DFT results

the Wannier-Mott model (on r2SCAN's masses and permittivity) gives Tl$_{3}$BSe$_{3}$ [No. 11] (remark: by the Wannier-Mott model) a calculated exciton binding energy included in the optical gap of 0.06 eV.
the Wannier-Mott model (on r2SCAN's masses and permittivity) gives Na$_{4}$P$_{2}$Se$_{6}$ [No. 64] (remark: by the Wannier-Mott model) a calculated exciton binding energy included in the optical gap of 0.20 eV.
the Wannier-Mott model (on r2SCAN's masses and permittivity) gives BaGeN$_{2}$ [No. 64] (remark: by the Wannier-Mott model) a calculated exciton binding energy included in the optical gap of 0.13 eV.
the Wannier-Mott model (on r2SCAN's masses and permittivity) predicts that MoSi$_{2}$N$_{4}$ [No. 194] has a calculated exciton binding energy included in the optical gap of 0.13 eV.
the Wannier-Mott model (on r2SCAN's masses and permittivity) predicts that Sr$_{2}$H$_{3}$Br [No. 164] has a calculated exciton binding energy included in the optical gap of 0.20 eV.
the Wannier-Mott model (on r2SCAN's masses and permittivity) predicts that Na$_{4}$HgAs$_{2}$ [No. 166] (remark: by the Wannier-Mott model) has a calculated exciton binding energy included in the optical gap of 0.08 eV.
G0W0 with the Bethe-Salpeter equation (from r2SCAN) gives BaSrZrSnO$_{6}$ [No. 216] (remark: only a ceiling) a calculated exciton binding energy included in the optical gap of 0.64 eV.
the Wannier-Mott model (on r2SCAN's masses and permittivity) gives LiZn$_{2}$InSe$_{4}$ [No. 82] a calculated exciton binding energy included in the optical gap of 0.04 eV.